| compound | symmetry | case | method | remark | theoretical band gap [eV] |
|---|---|---|---|---|---|
| Ba<sub>3</sub>SrFe<sub>2</sub>Se<sub>9</sub> | P3m1, #156 | - | HSE06 hybrid DFT | not the ground state | 0.00 |
| Ba<sub>2</sub>La<sub>2</sub>O<sub>5</sub> | P2<sub>1</sub>/c, #14 | - | HSE06 hybrid DFT | - | 5.36 |
| indium beta-alumina (InAl<sub>11</sub>O<sub>17</sub>) | - | +2% isotropic strain within the (10-10) plane | DFT-LDA | - | 3.73 |
| YGaI<sub>2</sub>Cl<sub>2</sub> | P-1, #2 | +2% isotropic strain within the (001) plane | r2SCAN+rVV10 | - | 2.04 |
| Cd<sub>3</sub>ZnS<sub>3</sub>Te | P3m1, #156 | at 4 GPa | HSE06 hybrid DFT | - | 0.69 |
| Co<sub>2</sub>NiGe | P4/mmm, #123 | - | PBEsol+DMFT | - | 0.00 |
| Sb<sub>4</sub>S<sub>3</sub>Se<sub>3</sub> | - | ultrathin sheet | r2SCAN meta-GGA | - | 1.28 |
| GdAgOSe | P4/nmm | - | HSE06 hybrid DFT | - | 1.95 |
| Hf<sub>2</sub>WAl<sub>2</sub>Ga | C2/m, #12 | - | HISS+SOC | - | 0.00 |
| CdZnO<sub>2</sub> | P3m1, #156 | - | PBEsol+D3 | - | 0.00 |
| HfZrNb<sub>2</sub>O<sub>8</sub> | Cm, #8 | - | r2SCAN+rVV10 | - | 0.00 |
| Ru<sub>2</sub>Co<sub>5</sub>Ni | I4/mmm, #139 | - | HSE06 hybrid DFT | doubtful: the cell isn't fully relaxed | 0.00 |